Computed values

With rev-vdW-DF2//r2SCAN+rVV10, we obtain for the reaction Hf(NH3)* + 4 Cl* → Hf vacancy + HfCl4(NH3)(g) at a top Hf atom (originally bonded to 4 O and 3 Cl) on chlorine-terminated m-HfO₂(1̄11) with a Cl surface density of 9.2 nm⁻² (1.31 nm² cell) (remark: not checked against measurements; includes the strain of a crowded layer; may include a rearrangement of the surface) a ΔE_des of the etch product of 1.65 eV.

Calculations on the reaction La(hfac)3* → La vacancy + La(hfac)3(g) at a top La atom (originally bonded to 9 F) on LaF₃ (0001) surface (1.33 nm² cell) with rev-vdW-DF2//r2SCAN+rVV10 (remark: not checked against measurements; a state may be metastable; crowded by its periodic images) yield a ΔE_des of the etch product of 3.82 eV.

With RPBE//r2SCAN+rVV10, we obtain for the reaction Zr(hfac)* + 3 F* → Zr vacancy + ZrF3(hfac)(g) at a top Zr atom (originally bonded to 6 F) on amorphous ZrF₄ (a-ZrF₄) (1.39 nm² cell) (remark: not checked against measurements; one site of one small amorphous model) a ΔE_des of the etch product of 0.93 eV.

With rev-vdW-DF2//r2SCAN+rVV10, we obtain for the reaction AlI2* + F* → Al vacancy + AlFI2(g) at a top Al atom (originally bonded to 4 F and 2 O) on amorphous AlOF (a-AlOF) (in a rebuilt form of the surface, 1.39 nm² cell) (remark: not checked against measurements; a state may be metastable; one site of one small amorphous model) a ΔE_des of the etch product of 4.21 eV.

Calculations on the reaction ZrCl2* + 2 F* → Zr vacancy + ZrF2Cl2(g) at a top Zr atom (originally bonded to 6 F) on β-ZrF4(100) (1.54 nm² cell) with RPBE//r2SCAN+rVV10 (remark: not checked against measurements) yield a ΔE_des of the etch product of 0.13 eV.

With RPBE//r2SCAN+rVV10, we obtain for the reaction InBr3* → In vacancy + InBr3(g) at a top In atom (originally bonded to 6 F) on InF3(01-12) (1.17 nm² cell) (remark: not checked against measurements; a state may be metastable) a ΔE_des of the etch product of 1.07 eV.

Calculations on the reaction AlCl3(CO)* + 3 H* (on O) → Al vacancy holding 3 H + AlCl3(CO)(g) at a top Al atom (originally bonded to 3 O) on clean (0001) facet of α-Al₂O₃ (1.37 nm² cell) with ωB97M-V//r2SCAN+rVV10 (remark: not checked against measurements; a state may be metastable) yield a ΔE_des of the etch product of 2.78 eV.

With ωB97M-V//r2SCAN+rVV10, we obtain for the reaction Al(CH3)3* → Al vacancy + Al(CH3)3(g) at a top Al atom (originally bonded to 5 F) on amorphous AlF3 (1.39 nm² cell) (remark: not checked against measurements; a state may be metastable; one site of one small amorphous model) a ΔE_des of the etch product of 2.22 eV.